Calculated properties

1. hydroxylated m-HfO₂(1̄11) with terminal and bridging OH coverages of 2.3 and 2.3 nm⁻², Hf atom (in C9H24HfN3; bonded to 3 N, and to 2 O of the surface) of the adsorbed product of the step O-H* + Hf(NEtMe)4 → O-Hf(NEtMe)3* + HNEtMe, coverage = 0.76/nm2: PBEsol ΔSCF on r2SCAN+rVV10 geometries (remark: its lab check passed, but had no case like this; its calibration, in a metal, may not carry over; the product may have lower forms; less sure for a transition metal in a compound) Hf 4f7/2 XPS peak position on a binding-energy scale zeroed at the adsorbate-free surface's vacuum level and calibrated with one measured line 20.32 eV